Relaxed structures from a DFT study of SiH2CH3 adsorbed on Si-terminated TaSi2(10-12) precovered with 7.9 Br per nm²

They can include metastable forms and reference structures, such as a clean host or a free molecule. Learned potentials proposed many of the starting structures, and made any amorphous part.

A slab (Br12CH5Si61Ta27), relaxed in rev-vdW-DF2 with the first 45 atoms held:
106
Lattice="14.3049 0 0 -4.6427 10.6756 0 0 0 25" pbc="T T F"
Si 10.787 1.638 6
Si 6.519 2.264 6.038
Si -0.298 5.197 6
Si 9.74 5.822 6.038
Si 2.923 8.755 6
Si -1.344 9.381 6.038
Si 13.721 0.529 6.488
Si 2.636 4.087 6.488
Si 5.857 7.646 6.488
Ta 8.317 0.564 6.88
Si 4.068 1.101 6.86
Ta 11.538 4.123 6.88
Si 7.289 4.66 6.86
Ta 0.454 7.681 6.88
Si 10.509 8.218 6.86
Ta 0.257 3.004 7.31
Ta 3.478 6.563 7.31
Ta 6.698 10.121 7.31
Ta 1.67 0.107 7.74
Ta 4.891 3.665 7.74
Ta 8.112 7.224 7.74
Si 9.069 3.049 7.759
Si -2.015 6.607 7.759
Si 1.205 10.166 7.759
Si 12.182 1.921 8.132
Si 1.098 5.48 8.132
Si 4.319 9.038 8.132
Si 6.761 2.045 8.581
Si 2.493 2.671 8.62
Si 9.981 5.604 8.581
Si 5.714 6.229 8.62
Si -1.103 9.162 8.581
Si 8.935 9.788 8.62
Si 9.695 0.936 9.069
Si -1.389 4.494 9.069
Si 1.831 8.053 9.069
Si 0.042 1.508 9.442
Si 3.263 5.067 9.442
Si 6.483 8.625 9.442
Ta 4.291 0.971 9.461
Ta 7.512 4.53 9.461
Ta 10.733 8.088 9.461
Ta 10.536 3.411 9.891
Ta -0.548 6.97 9.891
Ta 2.672 10.528 9.891
Ta 0.855 4.045 10.232
Ta 11.948 0.524 10.304
Si 5.06 3.47 10.307
Si 8.263 6.995 10.318
Ta 4.097 7.614 10.315
Si -2.781 10.59 10.354
Si 8.178 2.315 10.673
Si 11.381 5.887 10.675
Si 0.298 9.428 10.686
Si 2.739 2.469 11.112
Si 4.915 10.216 11.144
Si 9.113 9.567 11.208
Si 12.762 3.063 11.314
Si 5.9 5.99 11.268
Si 1.687 6.619 11.262
Si 5.681 1.349 11.69
Si 8.859 4.912 11.768
Si -2.173 8.487 11.776
Ta 6.726 8.547 11.95
Ta 3.503 4.912 11.957
Ta 0.345 1.46 12.067
Si 10.329 1.976 12.144
Si -0.799 5.49 12.132
Si 2.453 9.002 12.058
Ta 6.553 3.734 12.408
Ta 9.769 7.335 12.374
Ta 3.267 0.306 12.571
Ta 7.949 0.832 12.792
Si 1.11 4.323 12.796
Ta 11.109 4.485 12.798
Si 11.935 0.356 12.943
Si 4.429 7.926 12.896
Ta 0.092 7.981 12.857
Si -3.752 9.878 13.131
Si 4.215 2.741 13.18
Si 7.406 6.332 13.24
Si 0.965 10.304 13.445
Si 8.867 3.174 13.683
Si -2.259 6.749 13.685
Si 5.244 10.012 13.828
Si 1.937 2.426 13.952
Si 13.398 1.538 14.333
Br 3.897 6.178 14.324
Br 9.395 8.648 14.744
Br 12.51 3.664 14.94
Br 5.616 3.349 15.019
Br 0.915 7.508 15.17
Br -1.835 10.31 15.166
Br 6.857 0.23 15.276
Br 7.385 6.197 15.541
H 10.318 1.805 15.95
Si 9.281 2.876 16.033
Br -2.297 6.834 15.99
Br 5.535 9.447 16.025
Br 1.928 3.073 16.118
Br 13.457 0.777 16.458
H 8.024 2.263 16.554
H 10.363 5.027 16.807
C 9.765 4.221 17.244
H 8.861 4.658 17.688
H 10.356 3.746 18.044

A slab (Br12CH5Si61Ta27), relaxed in rev-vdW-DF2 with the first 45 atoms held:
106
Lattice="14.3049 0 0 -4.6427 10.6756 0 0 0 25" pbc="T T F"
Si 10.787 1.638 6
Si 6.519 2.264 6.038
Si -0.298 5.197 6
Si 9.74 5.822 6.038
Si 2.923 8.755 6
Si -1.344 9.381 6.038
Si 13.721 0.529 6.488
Si 2.636 4.087 6.488
Si 5.857 7.646 6.488
Ta 8.317 0.564 6.88
Si 4.068 1.101 6.86
Ta 11.538 4.123 6.88
Si 7.289 4.66 6.86
Ta 0.454 7.681 6.88
Si 10.509 8.218 6.86
Ta 0.257 3.004 7.31
Ta 3.478 6.563 7.31
Ta 6.698 10.121 7.31
Ta 1.67 0.107 7.74
Ta 4.891 3.665 7.74
Ta 8.112 7.224 7.74
Si 9.069 3.049 7.759
Si -2.015 6.607 7.759
Si 1.205 10.166 7.759
Si 12.182 1.921 8.132
Si 1.098 5.48 8.132
Si 4.319 9.038 8.132
Si 6.761 2.045 8.581
Si 2.493 2.671 8.62
Si 9.981 5.604 8.581
Si 5.714 6.229 8.62
Si -1.103 9.162 8.581
Si 8.935 9.788 8.62
Si 9.695 0.936 9.069
Si -1.389 4.494 9.069
Si 1.831 8.053 9.069
Si 0.042 1.508 9.442
Si 3.263 5.067 9.442
Si 6.483 8.625 9.442
Ta 4.291 0.971 9.461
Ta 7.512 4.53 9.461
Ta 10.733 8.088 9.461
Ta 10.536 3.411 9.891
Ta -0.548 6.97 9.891
Ta 2.672 10.528 9.891
Ta 11.934 0.51 10.298
Si 5.022 3.463 10.327
Ta 0.858 4.047 10.316
Si 8.295 7.004 10.32
Ta 4.076 7.634 10.33
Si -2.822 10.552 10.309
Si 8.127 2.332 10.686
Si 11.379 5.877 10.689
Si 0.324 9.415 10.697
Si 5.98 6.046 11.094
Si 1.713 6.63 11.148
Si 9.11 9.53 11.122
Si 12.787 3.098 11.219
Si 4.954 10.216 11.162
Si 2.645 2.414 11.282
Si 5.696 1.327 11.676
Si 8.864 4.907 11.738
Si -2.174 8.437 11.712
Ta 0.225 1.31 11.999
Ta 6.735 8.555 11.998
Si 10.199 1.913 12.072
Ta 3.597 4.981 12.16
Si -0.803 5.503 12.182
Si 2.521 9.028 12.195
Ta 3.303 0.171 12.408
Ta 6.5 3.825 12.411
Ta 9.781 7.316 12.453
Ta 7.917 0.852 12.784
Ta 11.108 4.42 12.801
Si 1.202 4.383 12.889
Ta 0.112 7.982 12.863
Si 4.356 7.475 12.965
Si 12.21 1.79 13.181
Si 7.359 6.355 13.165
Si -3.76 9.74 13.17
Si 4.173 2.585 13.299
Si 8.09 10.174 13.641
Si 0.927 10.341 13.561
Si 8.751 3.188 13.693
Si -2.223 6.745 13.734
Si 4.983 9.766 13.735
Si 2.075 6.535 13.798
H 3.751 4.756 14.006
H 6.115 3.793 14.232
Si 5.354 5.376 14.163
Br 0.821 2.579 14.321
Br 8.865 6.721 14.986
Br -2.338 10.293 14.959
Br 11.984 3.288 15.077
Br 6.818 0.742 15.215
Br 0.402 8.56 15.471
Br 3.974 2.565 15.622
Br 8.422 10.309 15.919
Br 8.688 3.374 16.006
C 5.506 5.675 16.008
Br 2.076 5.755 15.979
Br -2.232 6.6 16.027
Br 5.019 9.386 16.007
H 5.482 6.752 16.222
H 6.479 5.256 16.308
H 4.705 5.171 16.558

A slab (Br12CH5Si61Ta27), relaxed in rev-vdW-DF2 with the first 45 atoms held:
106
Lattice="14.3049 0 0 -4.6427 10.6756 0 0 0 25" pbc="T T F"
Si 10.787 1.638 6
Si 6.519 2.264 6.038
Si -0.298 5.197 6
Si 9.74 5.822 6.038
Si 2.923 8.755 6
Si -1.344 9.381 6.038
Si 13.721 0.529 6.488
Si 2.636 4.087 6.488
Si 5.857 7.646 6.488
Ta 8.317 0.564 6.88
Si 4.068 1.101 6.86
Ta 11.538 4.123 6.88
Si 7.289 4.66 6.86
Ta 0.454 7.681 6.88
Si 10.509 8.218 6.86
Ta 0.257 3.004 7.31
Ta 3.478 6.563 7.31
Ta 6.698 10.121 7.31
Ta 1.67 0.107 7.74
Ta 4.891 3.665 7.74
Ta 8.112 7.224 7.74
Si 9.069 3.049 7.759
Si -2.015 6.607 7.759
Si 1.205 10.166 7.759
Si 12.182 1.921 8.132
Si 1.098 5.48 8.132
Si 4.319 9.038 8.132
Si 6.761 2.045 8.581
Si 2.493 2.671 8.62
Si 9.981 5.604 8.581
Si 5.714 6.229 8.62
Si -1.103 9.162 8.581
Si 8.935 9.788 8.62
Si 9.695 0.936 9.069
Si -1.389 4.494 9.069
Si 1.831 8.053 9.069
Si 0.042 1.508 9.442
Si 3.263 5.067 9.442
Si 6.483 8.625 9.442
Ta 4.291 0.971 9.461
Ta 7.512 4.53 9.461
Ta 10.733 8.088 9.461
Ta 10.536 3.411 9.891
Ta -0.548 6.97 9.891
Ta 2.672 10.528 9.891
Ta 0.856 4.046 10.232
Ta 11.948 0.523 10.303
Si 5.06 3.469 10.307
Si 8.263 6.996 10.318
Ta 4.096 7.614 10.315
Si -2.783 10.588 10.354
Si 8.178 2.315 10.674
Si 11.382 5.887 10.675
Si 0.298 9.429 10.688
Si 2.737 2.467 11.109
Si 4.914 10.216 11.144
Si 9.114 9.567 11.211
Si 12.764 3.061 11.312
Si 5.897 5.989 11.267
Si 1.684 6.62 11.267
Si 5.683 1.349 11.689
Si 8.86 4.909 11.768
Si -2.173 8.487 11.772
Ta 3.5 4.91 11.956
Ta 6.724 8.546 11.95
Ta 0.347 1.452 12.064
Si 10.332 1.977 12.144
Si -0.799 5.494 12.136
Si 2.451 9.006 12.064
Ta 6.552 3.735 12.408
Ta 9.767 7.333 12.376
Ta 3.272 0.306 12.564
Ta 7.951 0.836 12.794
Si 1.106 4.319 12.796
Ta 11.112 4.484 12.795
Si 11.932 0.351 12.94
Si 4.427 7.924 12.895
Ta 0.087 7.987 12.864
Si -3.747 9.873 13.143
Si 4.213 2.738 13.176
Si 7.4 6.327 13.237
Si 0.969 10.312 13.453
Si 8.874 3.18 13.681
Si -2.264 6.748 13.691
Si 5.241 10.011 13.828
Si 1.936 2.421 13.946
Si 13.405 1.513 14.331
Br 3.878 6.181 14.323
Br 9.362 8.639 14.74
Br 12.517 3.636 14.923
Br 5.593 3.348 15.014
Br -1.873 10.261 15.145
Br 0.883 7.511 15.188
Br 6.873 0.247 15.285
Br 7.343 6.198 15.54
H 10.164 1.762 16.037
Br -2.354 6.779 15.993
Br 5.535 9.445 16.024
Br 1.931 3.046 16.117
Si 9.263 2.955 16.05
Br 13.453 0.766 16.462
H 7.916 2.526 16.534
H 9.471 5.22 17.136
C 9.899 4.221 17.28
H 10.991 4.3 17.271
H 9.584 3.847 18.268

A slab (Br12CH5Si61Ta27), relaxed in rev-vdW-DF2 with the first 45 atoms held:
106
Lattice="14.3049 0 0 -4.6427 10.6756 0 0 0 25" pbc="T T F"
Si 10.787 1.638 6
Si 6.519 2.264 6.038
Si -0.298 5.197 6
Si 9.74 5.822 6.038
Si 2.923 8.755 6
Si -1.344 9.381 6.038
Si 13.721 0.529 6.488
Si 2.636 4.087 6.488
Si 5.857 7.646 6.488
Ta 8.317 0.564 6.88
Si 4.068 1.101 6.86
Ta 11.538 4.123 6.88
Si 7.289 4.66 6.86
Ta 0.454 7.681 6.88
Si 10.509 8.218 6.86
Ta 0.257 3.004 7.31
Ta 3.478 6.563 7.31
Ta 6.698 10.121 7.31
Ta 1.67 0.107 7.74
Ta 4.891 3.665 7.74
Ta 8.112 7.224 7.74
Si 9.069 3.049 7.759
Si -2.015 6.607 7.759
Si 1.205 10.166 7.759
Si 12.182 1.921 8.132
Si 1.098 5.48 8.132
Si 4.319 9.038 8.132
Si 6.761 2.045 8.581
Si 2.493 2.671 8.62
Si 9.981 5.604 8.581
Si 5.714 6.229 8.62
Si -1.103 9.162 8.581
Si 8.935 9.788 8.62
Si 9.695 0.936 9.069
Si -1.389 4.494 9.069
Si 1.831 8.053 9.069
Si 0.042 1.508 9.442
Si 3.263 5.067 9.442
Si 6.483 8.625 9.442
Ta 4.291 0.971 9.461
Ta 7.512 4.53 9.461
Ta 10.733 8.088 9.461
Ta 10.536 3.411 9.891
Ta -0.548 6.97 9.891
Ta 2.672 10.528 9.891
Ta 11.939 0.518 10.271
Si 5.05 3.431 10.309
Ta 0.853 4.081 10.29
Si 8.262 7.01 10.304
Ta 4.092 7.634 10.346
Si -2.781 10.573 10.334
Si 8.184 2.295 10.713
Si 11.349 5.893 10.674
Si 0.29 9.429 10.682
Si 2.668 2.42 11.129
Si 12.822 3.116 11.158
Si 1.717 6.689 11.221
Si 9.147 9.582 11.198
Si 4.92 10.222 11.151
Si 5.868 5.993 11.285
Si 8.885 4.931 11.714
Si 5.728 1.296 11.779
Si -2.247 8.49 11.796
Ta 6.771 8.545 11.932
Ta 0.277 1.437 12.009
Ta 3.463 4.884 11.995
Si -0.874 5.476 12.059
Si 10.426 1.903 12.173
Si 2.402 9.075 12.17
Ta 6.52 3.748 12.408
Ta 9.732 7.364 12.381
Ta 3.367 0.206 12.454
Si 12.246 0.36 12.839
Ta 11.134 4.413 12.78
Ta 0.023 7.99 12.813
Ta 8.05 0.829 12.927
Si 4.468 8.134 12.967
Si 1.149 5.338 13.144
Si 4.126 2.662 13.162
Si -3.726 9.97 13.213
Si 7.389 6.31 13.258
Si 8.809 3.218 13.485
Si 12.87 2.677 13.726
Si 1.672 3.054 13.651
Si -2.29 6.702 13.684
Si 5.56 10.138 13.843
Si 1.015 10.29 13.784
Br 4.081 6.216 14.298
Br 9.334 8.703 14.771
Br 5.572 3.236 14.967
Br 0.959 6.824 15.045
Br -2.046 10.424 15.034
Br 10.012 4.133 15.235
Br 8.184 1.184 15.533
Br 7.281 6.238 15.557
Br 12.908 1.994 15.918
Br 1.953 3.248 15.933
Br -2.287 6.821 15.987
Br 5.999 9.563 15.997
Si 1.061 9.985 16.201
H 0.018 8.943 16.447
H 2.375 9.337 16.5
H 4.36 1.226 17.089
C 5.29 0.718 17.381
H 6.087 1.464 17.47
H 5.125 0.254 18.367

A slab (Br12CH5Si61Ta27), relaxed in rev-vdW-DF2 with the first 45 atoms held:
106
Lattice="14.3049 0 0 -4.6427 10.6756 0 0 0 25" pbc="T T F"
Si 10.787 1.638 6
Si 6.519 2.264 6.038
Si -0.298 5.197 6
Si 9.74 5.822 6.038
Si 2.923 8.755 6
Si -1.344 9.381 6.038
Si 13.721 0.529 6.488
Si 2.636 4.087 6.488
Si 5.857 7.646 6.488
Ta 8.317 0.564 6.88
Si 4.068 1.101 6.86
Ta 11.538 4.123 6.88
Si 7.289 4.66 6.86
Ta 0.454 7.681 6.88
Si 10.509 8.218 6.86
Ta 0.257 3.004 7.31
Ta 3.478 6.563 7.31
Ta 6.698 10.121 7.31
Ta 1.67 0.107 7.74
Ta 4.891 3.665 7.74
Ta 8.112 7.224 7.74
Si 9.069 3.049 7.759
Si -2.015 6.607 7.759
Si 1.205 10.166 7.759
Si 12.182 1.921 8.132
Si 1.098 5.48 8.132
Si 4.319 9.038 8.132
Si 6.761 2.045 8.581
Si 2.493 2.671 8.62
Si 9.981 5.604 8.581
Si 5.714 6.229 8.62
Si -1.103 9.162 8.581
Si 8.935 9.788 8.62
Si 9.695 0.936 9.069
Si -1.389 4.494 9.069
Si 1.831 8.053 9.069
Si 0.042 1.508 9.442
Si 3.263 5.067 9.442
Si 6.483 8.625 9.442
Ta 4.291 0.971 9.461
Ta 7.512 4.53 9.461
Ta 10.733 8.088 9.461
Ta 10.536 3.411 9.891
Ta -0.548 6.97 9.891
Ta 2.672 10.528 9.891
Ta 11.934 0.51 10.298
Si 5.021 3.463 10.327
Ta 0.858 4.047 10.316
Si 8.295 7.004 10.32
Ta 4.076 7.634 10.33
Si -2.822 10.552 10.309
Si 8.127 2.332 10.686
Si 11.379 5.877 10.689
Si 0.324 9.415 10.697
Si 5.979 6.046 11.093
Si 1.712 6.63 11.148
Si 9.109 9.53 11.122
Si 12.787 3.099 11.219
Si 4.953 10.216 11.162
Si 2.645 2.415 11.282
Si 5.696 1.327 11.675
Si 8.865 4.906 11.737
Si -2.174 8.437 11.713
Ta 0.225 1.309 11.999
Ta 6.735 8.555 11.998
Si 10.199 1.913 12.072
Ta 3.597 4.98 12.16
Si -0.803 5.505 12.183
Si 2.522 9.027 12.195
Ta 3.303 0.172 12.409
Ta 6.499 3.825 12.411
Ta 9.781 7.315 12.454
Ta 7.917 0.852 12.784
Ta 11.108 4.42 12.801
Si 1.202 4.383 12.89
Ta 0.112 7.983 12.865
Si 4.358 7.474 12.966
Si 12.21 1.791 13.18
Si 7.36 6.353 13.163
Si -3.762 9.74 13.171
Si 4.174 2.585 13.299
Si 8.087 10.175 13.641
Si 0.927 10.342 13.557
Si 8.751 3.187 13.693
Si -2.224 6.746 13.735
Si 4.984 9.768 13.734
Si 2.077 6.537 13.798
H 3.748 4.758 14.007
H 6.118 3.791 14.231
Si 5.353 5.373 14.163
Br 0.821 2.579 14.321
Br 8.863 6.717 14.985
Br -2.339 10.296 14.96
Br 11.984 3.288 15.077
Br 6.815 0.736 15.215
Br 0.396 8.553 15.473
Br 3.975 2.57 15.623
Br 8.418 10.309 15.919
Br 8.688 3.369 16.007
C 5.513 5.674 16.007
Br 2.071 5.754 15.977
Br -2.237 6.599 16.029
Br 5.013 9.378 16.004
H 5.535 6.752 16.215
H 6.469 5.219 16.308
H 4.695 5.207 16.562

A slab (Br12Si60Ta27), relaxed in rev-vdW-DF2 with the first 45 atoms held:
99
Lattice="14.3049 0 0 -4.6427 10.6756 0 0 0 25" pbc="T T F"
Si 10.787 1.638 6
Si 6.519 2.264 6.038
Si -0.298 5.197 6
Si 9.74 5.822 6.038
Si 2.923 8.755 6
Si -1.344 9.381 6.038
Si 13.721 0.529 6.488
Si 2.636 4.087 6.488
Si 5.857 7.646 6.488
Ta 8.317 0.564 6.88
Si 4.068 1.101 6.86
Ta 11.538 4.123 6.88
Si 7.289 4.66 6.86
Ta 0.454 7.681 6.88
Si 10.509 8.218 6.86
Ta 0.257 3.004 7.31
Ta 3.478 6.563 7.31
Ta 6.698 10.121 7.31
Ta 1.67 0.107 7.74
Ta 4.891 3.665 7.74
Ta 8.112 7.224 7.74
Si 9.069 3.049 7.759
Si -2.015 6.607 7.759
Si 1.205 10.166 7.759
Si 12.182 1.921 8.132
Si 1.098 5.48 8.132
Si 4.319 9.038 8.132
Si 6.761 2.045 8.581
Si 2.493 2.671 8.62
Si 9.981 5.604 8.581
Si 5.714 6.229 8.62
Si -1.103 9.162 8.581
Si 8.935 9.788 8.62
Si 9.695 0.936 9.069
Si -1.389 4.494 9.069
Si 1.831 8.053 9.069
Si 0.042 1.508 9.442
Si 3.263 5.067 9.442
Si 6.483 8.625 9.442
Ta 4.291 0.971 9.461
Ta 7.512 4.53 9.461
Ta 10.733 8.088 9.461
Ta 10.536 3.411 9.891
Ta -0.548 6.97 9.891
Ta 2.672 10.528 9.891
Ta 0.858 4.048 10.234
Ta 11.946 0.52 10.299
Si 5.054 3.472 10.305
Si 8.264 7 10.319
Ta 4.096 7.617 10.321
Si -2.785 10.584 10.36
Si 8.181 2.327 10.685
Si 11.381 5.875 10.675
Si 0.295 9.43 10.696
Si 2.737 2.466 11.113
Si 9.121 9.56 11.214
Si 4.913 10.221 11.152
Si 12.771 3.076 11.327
Si 5.892 5.998 11.284
Si 1.678 6.623 11.275
Si 5.69 1.351 11.696
Si 8.845 4.897 11.736
Si -2.181 8.477 11.788
Ta 3.495 4.912 11.962
Ta 6.727 8.546 11.959
Ta 0.339 1.449 12.076
Si 10.355 1.961 12.111
Si 2.447 9.015 12.066
Si -0.82 5.497 12.183
Ta 6.551 3.743 12.395
Ta 9.767 7.321 12.383
Ta 3.282 0.307 12.562
Ta 7.971 0.852 12.822
Si 1.09 4.311 12.798
Ta 11.072 4.455 12.797
Si 11.976 0.356 12.92
Ta 0.081 7.994 12.879
Si 4.425 7.964 12.917
Si 4.22 2.738 13.187
Si -3.744 9.873 13.167
Si 7.416 6.304 13.255
Si 0.972 10.327 13.475
Si 8.89 3.238 13.624
Si -2.298 6.717 13.736
Si 5.281 10.059 13.839
Si 1.937 2.424 13.947
Br 3.871 6.194 14.324
Si 13.408 1.537 14.356
Br 9.342 8.621 14.735
Br 5.618 3.354 15.023
Br 12.296 3.511 15.014
Br -1.912 10.213 15.123
Br 0.86 7.515 15.206
Br 6.909 0.26 15.303
Br 7.37 6.185 15.553
Br -2.393 6.703 16.037
Br 5.602 9.585 16.045
Br 1.945 3.04 16.117
Br 13.528 0.732 16.462
